Computed values

crystal & symmetry & functional & remark & result & measured \\
\hline
Cu$_3$Ga$_3$Te$_4$Se$_2$ & C2, #5 & HSE06 & - & theoretical lowest direct bandgap 1.31 eV; theoretical SOC-corrected band gap 1.11 eV & - \\
OsSe2 & Pnnm & HSE06 & - & theoretical lowest direct bandgap 1.14 eV; theoretical SOC-corrected band gap 0.76 eV & - \\
Bi2SiO5 & Cmc21 & HSE06 & - & theoretical lowest direct bandgap 4.02 eV & - \\
ordered Mg$_{0.5}$Zn$_{0.5}$TiO$_3$ & R3, #146 & HSE06 & - & theoretical lowest direct bandgap 5.04 eV & - \\
AgIn$_3$As$_2$Se$_2$ & P$\bar{4}$m2, #115 & HSE06 & - & theoretical lowest direct bandgap 0.47 eV; crystallographic density D$_x$ 5.56 g/cm^3; energy above the lowest-energy combination of other phases 8 meV per atom & - \\
Sr4Bi6O19 & I23 & r2SCAN & - & theoretical lowest direct bandgap 0.72 eV & - \\
Bi$_4$SnTe$_7$ & P$\bar{3}$m1, #164 & HSE06 & - & theoretical lowest direct bandgap 0.67 eV; theoretical SOC-corrected band gap 0.10 eV & - \\
stannite-type Cu$_2$CdGeTe$_4$ & - & r2SCAN+rVV10 & - & theoretical lowest direct bandgap 0.20 eV & - \\
wurtzite-stannite Cu$_2$ZnSiSe$_4$ & - & HSE06 & - & theoretical lowest direct bandgap 1.68 eV; theoretical SOC-corrected band gap 1.64 eV & smallest direct gap = 2.35 eV (wurtz-stannite, 300 K), band gap = 2.2 eV (wurtz-stannite, indirect, E parallel to c, extrapolated to 0 K) \\
Mg$_3$SeS$_2$ & Cc, #9 & HSE06 & - & theoretical lowest direct bandgap 4.08 eV & - \\
SbTe2 & C2/m & HSE06 & - & theoretical lowest direct bandgap 0.45 eV & - \\
Sr3CaN2I2 & Cm & HSE06 & - & theoretical lowest direct bandgap 2.98 eV; theoretical SOC-corrected band gap 2.90 eV; crystallographic density D$_x$ 4.68 g/cm^3; energy above the lowest-energy combination of other phases 9 meV per atom & - \\
NbWO$_5$ & C2/c, #15 & HSEsol & - & theoretical lowest direct bandgap 0.69 eV; crystallographic density D$_x$ 7.13 g/cm^3 & - \\
Fe$_2$Ge$_3$O$_8$ & C2/m, #12 & HSE06 & - & theoretical lowest direct bandgap 2.52 eV; crystallographic density D$_x$ 5.53 g/cm^3; energy above the lowest-energy combination of other phases 27 meV per atom & - \\
CuSbTe & Pnma, #62 & HSE06 & - & theoretical lowest direct bandgap 0.46 eV; theoretical SOC-corrected band gap 0.11 eV & - \\
PbErCuSe$_3$ & Pnma, #62 & HSE06 & 4f levels left out & theoretical lowest direct bandgap 2.16 eV & - \\